DFT results

Task: estimate the Stillinger-Weber (force field) result for a nanosheet of WMoTe4 (+2.4% biaxial strain in its plane).
Answer: wavenumber of the lowest-lying optical phonon at the Brillouin zone centre (negative if imaginary) 87.12 1/cm

Task: estimate the PBE result for K4NaCl5 (space group I4/m) (at 4 GPa).
Answer: wavenumber of the lowest-lying optical phonon at the Brillouin zone centre (negative if imaginary) 67.78 1/cm, average ε∞ 2.490, polarization-averaged long-wavelength refractive index 1.578 and birefringence (ne − no) 0.001

Q: What does PBEsol give for zinc-blende SiGe (+2.4% biaxial strain in the (110) plane)?
A: The wavenumber of the lowest-lying optical phonon at the Brillouin zone centre (negative if imaginary) is 384.5 1/cm.

Task: estimate the SevenNet-0 (machine-learned potential) result for Mg2HfGeO6 (space group R3).
Answer: wavenumber of the lowest-lying optical phonon at the Brillouin zone centre (negative if imaginary) 139.0 1/cm